First-principles data

Calculations on the gas-phase dissociative ionization e⁻ + Ni(CO)3(NH3) → Ni(CO)3 + NH3⁺ + 2 e⁻ with CCSD(T)//ωB97X-D3(BJ) (remark: not checked against measurements; some of this molecule's thresholds have a large triples correction) yield a thermochemical threshold energy at 0 K of 10.95 eV. Calculations on the gas-phase dissociative ionization e⁻ + Mg(OH)(Me-amd) → Mg(Me-amd)⁺ + OH + 2 e⁻ (Me-amd: N,N'-dimethylacetamidinato) with PBE0-D3(BJ)//ωB97X-D3(BJ) (remark: not checked against measurements) yield a thermochemical threshold energy at 0 K of 10.53 eV. Calculations on the gas-phase dissociative ionization e⁻ + RhCp(CO)(thf) → Rh(CO)(thf)⁺ + Cp + 2 e⁻ (thf: tetrahydrofuran) with PBE0-D3(BJ)//ωB97X-D3(BJ) (remark: not checked against measurements; a ground state's spin is unsure) yield a thermochemical threshold energy at 0 K of 9.43 eV. Calculations on the gas-phase dissociative ionization e⁻ + AsMe2(NEtMe) → AsMe2 + NEtMe⁺ (rearranged) + 2 e⁻ with CCSD(T)//ωB97X-D3(BJ) (remark: not checked against measurements) yield a thermochemical threshold energy at 0 K of 7.70 eV. Calculations on the gas-phase ion-pair formation e⁻ + S(OH)(OtBu) → S(OH)⁻ + OtBu⁺ (rearranged) + e⁻ with B2GP-PLYP-D3(BJ)//ωB97X-D3(BJ) (remark: not checked against measurements) yield a thermochemical threshold energy at 0 K of 7.08 eV. With r2SCAN-D4//ωB97X-D3(BJ), we obtain for the gas-phase ion-pair formation e⁻ + MnCp(C2Me2)(CO) → MnCp(CO)⁻ + MeC≡CMe⁺ + e⁻ (C2Me2: 2-butyne) (remark: not checked against measurements; a ground state's spin is unsure) a thermochemical threshold energy at 0 K of 9.64 eV. Calculations on the gas-phase dissociative ionization e⁻ + GaMe2(hmds) → GaMe(hmds)⁺ + CH3 + 2 e⁻ (hmds: bis(trimethylsilyl)amido) with B2GP-PLYP-D3(BJ)//ωB97X-D3(BJ) (remark: not checked against measurements) yield a thermochemical threshold energy at 0 K of 8.62 eV. Calculations on the gas-phase dissociative electron attachment e⁻ + SnMe2(tBu) → SnMe(tBu)⁻ + CH3 with CCSD(T)//ωB97X-D3(BJ) (remark: not checked against measurements) yield a thermochemical threshold energy at 0 K of 0.77 eV. With r2SCAN-D4//ωB97X-D3(BJ), we obtain for gas-phase Cr(CO)$_{4}$⁺ production via e⁻ + Cr(CO)$_{4}$(OH$_{2}$) → Cr(CO)$_{4}$⁺ + H$_{2}$O + 2e⁻ (remark: not checked against measurements; a ground state's spin is unsure) a thermochemical threshold energy at 0 K of 8.79 eV. With B2GP-PLYP-D3(BJ)//ωB97X-D3(BJ), we obtain for the gas-phase dissociative electron attachment e⁻ + LaCp2H → LaCp2⁻ + H (remark: not checked against measurements; a ground state's spin is unsure) a thermochemical threshold energy at 0 K of 2.38 eV. Calculations on the gas-phase dissociative ionization e⁻ + VCl3(OSiMe3) → VCl2(OSiMe3) + Cl⁺ + 2 e⁻ with r2SCAN-D4//ωB97X-D3(BJ) (remark: not checked against measurements) yield a thermochemical threshold energy at 0 K of 16.59 eV. With ωB97M-V//ωB97X-D3(BJ), we obtain for the gas-phase ion-pair formation e⁻ + Cr(CO)4(NMe3) → Cr(CO)4⁻ + NMe3⁺ + e⁻ (remark: not checked against measurements) a thermochemical threshold energy at 0 K of 7.63 eV. Calculations on the gas-phase dissociative electron attachment e⁻ + Co(EtCp)F → CoF⁻ + EtCp with r2SCAN-D4//ωB97X-D3(BJ) (remark: not checked against measurements) yield a thermochemical threshold energy at 0 K of 2.00 eV. With r2SCAN-D4//ωB97X-D3(BJ), we obtain for the Co(CO)$_{2}$(NO)⁻/Co(CO)$_{2}$(NO)(py) DEA channel (gas phase, intact pyridine as the neutral fragment) (py: pyridine) (remark: not checked against measurements) a thermochemical threshold energy at 0 K of -0.75 eV. With CCSD(T)//ωB97X-D3(BJ), we obtain for the electron-impact appearance of Cl⁺ from gaseous BCl$_{3}$(py), with neutral BCl$_{2}$(py) and 2 e⁻ as co-products (py: pyridine) (remark: not checked against measurements) a thermochemical threshold energy at 0 K of 16.63 eV. Calculations on the gas-phase dissociative ionization e⁻ + HfI(NMe2) → HfI + NMe2⁺ (rearranged) + 2 e⁻ with r2SCAN-D4//ωB97X-D3(BJ) (remark: not checked against measurements) yield a thermochemical threshold energy at 0 K of 10.13 eV. With r2SCAN-D4//ωB97X-D3(BJ), we obtain for the gas-phase dissociative ionization e⁻ + Ru(NH2)(hfac)(CO)2 → Ru(NH2)(CO)2 + hfac⁺ (rearranged) + 2 e⁻ (hfac: hexafluoroacetylacetonato) (remark: not checked against measurements) a thermochemical threshold energy at 0 K of 13.77 eV. With B2GP-PLYP-D3(BJ)//ωB97X-D3(BJ), we obtain for the gas-phase dissociative electron attachment e⁻ + Cu(acac)(py) → Cu(py) + acac⁻ (acac: acetylacetonato, py: pyridine) (remark: not checked against measurements) a thermochemical threshold energy at 0 K of 1.52 eV. Calculations on the gas-phase EI fragmentation pathway CrOCl$_{4}$ + e⁻ → CrOCl$_{3}$ + Cl⁺ + 2e⁻ with CCSD(T)//ωB97X-D3(BJ) (remark: not checked against measurements; some of this molecule's thresholds have a large triples correction) yield a thermochemical threshold energy at 0 K of 13.38 eV. With CCSD(T)//ωB97X-D3(BJ), we obtain for the gas-phase dissociative electron attachment e⁻ + InMe2(tBu) → InMe2 + tBu⁻ (remark: not checked against measurements) a thermochemical threshold energy at 0 K of 2.31 eV. Calculations on the gas-phase dissociative ionization e⁻ + 4-MeOC6H4NH2 → C6H6N⁺ (SMILES Nc1cc[c]cc1) + OCH3 + 2 e⁻ (parent molecule: 4-methoxyaniline) with CCSD(T)//ωB97X-D3(BJ) yield a thermochemical threshold energy at 0 K of 12.01 eV. With B2GP-PLYP-D3(BJ)//ωB97X-D3(BJ), we obtain for the gas-phase dissociative ionization e⁻ + Mn(OH)(hfac) → Mn(hfac) + OH⁺ + 2 e⁻ (hfac: hexafluoroacetylacetonato) (remark: not checked against measurements) a thermochemical threshold energy at 0 K of 17.23 eV. Calculations on the gas-phase dissociative electron attachment e⁻ + NbHEt4 → NbHEt3 + C2H5⁻ with ωB97M-V//ωB97X-D3(BJ) (remark: not checked against measurements) yield a thermochemical threshold energy at 0 K of 2.10 eV. With CCSD(T)//ωB97X-D3(BJ), we obtain for the gas-phase dissociative ionization e⁻ + ReOF4 → ReF4 + O⁺ + 2 e⁻ (remark: not checked against measurements; a large triples correction) a thermochemical threshold energy at 0 K of 19.78 eV. Calculations on the gas-phase dissociative electron attachment e⁻ + NiH(iPr-amd) → NiH + iPr-amd⁻ (iPr-amd: N,N'-diisopropylacetamidinato) with ωB97M-V//ωB97X-D3(BJ) (remark: not checked against measurements) yield a thermochemical threshold energy at 0 K of 1.06 eV. With r2SCAN-D4//ωB97X-D3(BJ), we obtain for the gas-phase ion-pair formation e⁻ + YEt2(OH) → YEt(OH)⁺ (rearranged) + C2H5⁻ + e⁻ (remark: not checked against measurements) a thermochemical threshold energy at 0 K of 8.19 eV. Calculations on the gas-phase dissociative electron attachment e⁻ + Hf(SiCl3)(NMe2)3 → Hf(NMe2)3⁻ + SiCl3 with r2SCAN-D4//ωB97X-D3(BJ) (remark: not checked against measurements) yield a thermochemical threshold energy at 0 K of 3.25 eV. Calculations on the gas-phase dissociative ionization e⁻ + InMe(Me-amd) → InMe⁺ + Me-amd + 2 e⁻ (Me-amd: N,N'-dimethylacetamidinato) with CCSD(T)//ωB97X-D3(BJ) (remark: not checked against measurements) yield a thermochemical threshold energy at 0 K of 9.40 eV. With CCSD(T)//ωB97X-D3(BJ), we obtain for the gas-phase dissociative ionization e⁻ + AlMe2(OSiMe3) → AlMe2 + OSiMe3⁺ (rearranged) + 2 e⁻ (remark: not checked against measurements) a thermochemical threshold energy at 0 K of 12.00 eV. With PBE0-D3(BJ)//ωB97X-D3(BJ), we obtain for the polar dissociation of an isolated Cr(CO)$_{5}$(PH$_{3}$) molecule to Cr(CO)$_{4}$(PH$_{3}$)⁻ and CO⁺ by electron impact (remark: not checked against measurements) a thermochemical threshold energy at 0 K of 14.12 eV. With r2SCAN-D4//ωB97X-D3(BJ), we obtain for the gas-phase dissociative ionization e⁻ + TaCl4(SMe) → TaCl4 + SMe⁺ (rearranged) + 2 e⁻ (remark: not checked against measurements) a thermochemical threshold energy at 0 K of 10.78 eV. Calculations on the gas-phase dissociative ionization e⁻ + Pt(MeCp)HMe2 → PtHMe2⁺ + MeCp + 2 e⁻ with r2SCAN-D4//ωB97X-D3(BJ) (remark: not checked against measurements) yield a thermochemical threshold energy at 0 K of 10.04 eV.